We ran LAK on r2SCAN geometries on an H atom (neighbours Ga at 1.59 Å (which has 3 O), Zn at 1.91 Å (3 O); nearest O at 2.64 and 2.73 Å) at an O vacancy holding one H (charge -1; as H on metal; the missing O was bonded to 2 In, 1 Ga and 1 Zn; nearest metals Zn at 1.8 Å, Ga at 1.9 Å, In at 2.0 Å, In at 2.6 Å and In at 3.8 Å) in low-density amorphous InGaZnO4 (5.24 g/cm³) (remark: such values missed their lab check, which had only other elements; a learned potential made the glass; it may ionize in a larger cell; metals trap two of the electrons, and in HSE06 such forms are almost never as stable as charge +1) and found that its ²H C_Q is 0.086 MHz and its EFG asymmetry parameter η is 0.04.